At the rev-vdW-DF2 level, the reaction Ti(CH3)2Cp2* + H* → Ti(CH3)Cp2* + CH4* on Si-terminated C49-TiSi2(021) (axes a < c < b) (remark: the saddle is only one stage's, and another may be higher; the barrier may be far too high, as the path may not begin at the reactant's lowest pose; DFT didn't follow the whole path) shows a Ti-C distance in the transition state (breaking bond) of 2.34 Å, a C-H distance in the transition state (forming bond) of 1.51 Å, a magnitude of the transition state's imaginary frequency (rigid slab) of 1095 cm-1, a net Bader charge on the adsorbate in the transition state of 0.17 e and a zero-point correction to the forward barrier of -0.06 eV. According to PBEsol, 3-atom manganese cluster on the (111) surface of rhodium (lowest flat-lying form) has a shortest Mn-Mn distance within the cluster of 2.67 Å, a shortest distance to a surface Rh atom of 2.45 Å, a net Bader charge on the cluster of 1.45 e, a net Hirshfeld spin moment on the cluster of 4.2 μB and an adhesion energy against the free cluster frozen in this shape (positive if bound) of 9.85 eV. At the PBEsol on HSE06 geometries level, La$_{\mathrm{Hf}}$-Si$_{\mathrm{Hf}}$ in hafnium zirconate (HfZrO$_{4}$) (space group #7) (polar orthorhombic phase, Hf and Zr in alternate (001) planes, charge 0, spin 1/2, about C1 symmetry, nucleus: Zr with 7 O at 2.06 to 2.33 Å, 2.17 Å from the atom with the most spin) (remark: a lower, rearranged state exists) shows a quadrupole coupling eQVzz/h of ⁹¹Zr of 33.3 MHz and a net spin on the atom (in its Voronoi cell) of 0.005 electrons. According to r2SCAN ΔSCF on r2SCAN+rVV10 geometries, a C atom (in C6H18N3Sn; bonded to 3 H and N; one of 6 alike) of the adsorbed product of the step O-H* + Sn(NMe2)4 → O-Sn(NMe2)3* + HNMe2 on hydroxylated bixbyite In2O3(111), with 3.4 bridging OH per nm² (coverage 0.56 per nm²) (remark: its lab check passed, but had no case like this; the product may have lower forms) has a core-level C 1s binding energy (from the vacuum level of the adsorbate-free surface, calibrated to one measured line) of 290.04 eV. According to PBEsol on HSE06 geometries, B$_{\mathrm{Si}}$-Na$_{\mathrm{i}}$ in α-quartz silicon(IV) oxide (charge +1, spin 1/2, about C1 symmetry, nucleus: Na with 6 O at 2.20 to 2.62 Å, part of the defect, 2.26 Å from the atom with the most spin) (remark: not fully relaxed; the isotropic part lacks core polarization) has an isotropic ²³Na hyperfine coupling a of -4.67 MHz and an axial ²³Na hyperfine coupling b (A∥ = a + 2b) of 0.86 MHz. At the HSE06-D3(BJ)//r2SCAN+rVV10 level, the reaction I* + H* → HI(g) (recombinative desorption) at two top atoms that face each other across a trough (Ge-I and Ge-H) on otherwise H-saturated Ge(110) (1.36 nm² cell) (remark: not checked against measurements) shows a reaction energy (to the separated products) of 2.85 eV. At the LC-ωPBE-D3(BJ)/SMD//B3LYP-D4 level, Al-N bond breaking by acid hydrolysis (H3O⁺, aqueous) in the AlCl2(H2O)-NHAl(OH)2(H2O) cluster model of AlN (1 M etchant, +3 explicit H2O, hydrolytic cleavage) (remark: this method missed its lab check; the change with temperature is unreliable; the metal has fewer neighbors than in many solids, so may react far more easily than its film; the metal may hold too few waters; ωB97M-V's barriers on metals are below measured ones; forms with a further bridge, which can be much lower, were left out) shows a log10 of the Eyring rate per bond in s⁻¹ (80 °C, 1 mol/L of etchant) of 5.8 and a log10 of the Eyring rate per bond in s⁻¹ (160 °C, 1 mol/L of etchant) of 5.7. At the binary-encounter-Bethe (BEB) theory on G0W0 levels//ωB97X-D3(BJ) level, gaseous VO(NH2) (name: amidooxovanadium) (remark: not checked against measurements) shows a total electron-impact ionization cross section at 8 eV of 0.00104 Å², a total electron-impact ionization cross section at 10 eV of 0.236 Å², a total electron-impact ionization cross section at 12 eV of 0.747 Å², a total electron-impact ionization cross section at 15 eV of 1.93 Å², a total electron-impact ionization cross section at 20 eV of 3.80 Å² and a total electron-impact ionization cross section at 30 eV of 6.24 Å².